With r²SCAN, we obtain for Hf₃Ir₂PdGaAl₂ in Amm2 a volume of 16.9 Å³ per atom.
When Ta2C (P-3m1) is measured, the formation enthalpy is -51 kcal/mol (298 K). With OFR2, we obtain for anti-CdI2-type Ta₂C an energy of formation of -0.68 eV per atom.
Calculations on Cs₂ZnI₄ in P2₁/m with PET-MAD-S 1.6+D3(BJ) (machine-learned potential) yield a volume of 45.1 Å³ per atom.
With HSE, we obtain for FeRhO₄ in I4₁md a net moment of 0.00 μB per atom.
Calculations on La4Al2O in I4/mmm (+2.4% shear strain between [110] and [001]) with GGA-PBEsol yield a density of states within about 0.2 eV of the Fermi level of 0.963 states/eV per atom, an energy relative to the unstrained cell of 0.175 meV/atom and a shear stress of 0.072 GPa.
With GGA-PBEsol, we obtain for Hf₂In₂C in R3̄m a volume of 19.0 Å³ per atom.
With r²SCAN, we obtain for ScInGe in Cmcm an elastic Debye temperature of 288.9 K.
With SevenNet-0 (machine-learned potential), we obtain for Sc2VPO8 in Amm2 a lowest optical phonon at the zone centre (negative if imaginary) of 127.8 cm⁻¹.
With PET-MAD-S 1.6 (machine-learned potential), we obtain for Sc3GaAlSb5 in Imm2 a volume of 33.1 Å³ per atom.
Calculations on Hf2TiVO8 in Pmm2 (at 3 GPa) with SCAN yield a calculated band gap of 0.00 eV.
With r²SCAN, we obtain for NbMoGa₆ in P4/mmm an elastic constant C13 of 67.37 GPa, an elastic constant C33 of 269.4 GPa, an elastic constant C44 of 83.77 GPa, a largest spin moment on one atom of 0.801 μB, a Poisson's ratio (Hill average) of 0.251 and a longitudinal speed of sound in a polycrystal of 5.526 km/s.
Calculations on Ag₃GeF₇ in R3m (+1.5% uniaxial strain along [11-20]) with HSE yield a calculated smallest direct gap of 2.673 eV.
Calculations on V₄CrFe₃ in P4/mmm with r²SCAN (remark: doubtful) yield a density of states within about 0.2 eV of the Fermi level of 0.806 states/eV per atom, a spin polarisation near the Fermi level of 29.36 % and a largest spin moment on one atom of 1.930 μB.
With DFT-LDA, we obtain for Al₅GaAs₅Se in P1 (on the lattice of ScAl5As5Se) a density of states within about 0.4 eV of the Fermi level of 0.350 states/eV per atom.
With optB86b-vdW, we obtain for Au4CoSn2S7 in C2 (remark: not the ground state; doubtful: the result may owe much to the strain of another method's geometry) a hole mass (harmonic mean over directions) of 4.600 m_e.
Calculations on K5CoSeO2 in P4/mmm with AM05+U+SOC yield a largest spin moment on one atom of 1.908 μB and a largest orbital moment on one atom, in size of 0.010 μB.
Calculations on Zr₃AlS in Cmcm with HSEsol yield a calculated band gap of 0.00 eV.
Calculations on C₁₇H₁₀N₅O₈Se₄ in P1̄ with rVV10 yield a bulk modulus of 16 GPa.
Calculations on CuIn₂S₄ in P6₃mc with rev-vdW-DF2 yield a density of 4.473 g/cm³, a mean distance to the nearest neighbour of 2.422 Å, a lattice constant a of 3.834 Å, a lattice constant c of 24.58 Å and a mean distance from the Cu site to its 4 nearest neighbours of 2.312 Å.
Calculations on NiNb₂O₆ in Cmmm with GGA-PBEsol (remark: not the ground state) yield an energy of formation of -2.23 eV per atom.
Calculations on Cs₂RbCuF₆ in Fm3̄m with HSE yield a largest spin moment on one atom of 1.212 μB.
Calculations on CdZn₃PbO₆ in R3m with SevenNet-l3i5 (machine-learned potential) yield an energy of formation of -1.12 eV per atom.
Calculations on ScSiSe₃ in R3̄ (+4.5% biaxial strain in the (0001) plane, other dimensions held) with HSE06+D3 yield a mean distance to the nearest neighbour of 2.392 Å, a shortest distance from Se to its first shell of neighbours of 2.310 Å and a longest distance from Se to its first shell of neighbours of 2.310 Å.
With SOGGA11, we obtain for VTe₂ in P6₃mc (at 2 GPa) a density of states within about 0.2 eV of the Fermi level of 0.892 states/eV per atom.